First-principles data

* Ta2NbMoB4 (space group Amm2), neutral B vacancy (site 1 of 3), 24-atom cell: r²SCAN power reflection coefficient at 589 nm 56.02 %, index of refraction at 589 nm 3.498, extinction coefficient k at 589 nm 3.403, index of refraction at 193 nm 1.998, extinction coefficient k at 193 nm 2.383